Simulation summary

compound, space group, case, method, theoretical energy gap [eV]
ordered Ge0.5Si0.5O2, "Cmmm, No. 65", -, HSE06 hybrid DFT, 4.60
ordered Hf0.5Zr0.5O2, -, "2D sheet, uniaxially strained in-plane by -1%, normal to a shortest lattice vector", PW91, 4.57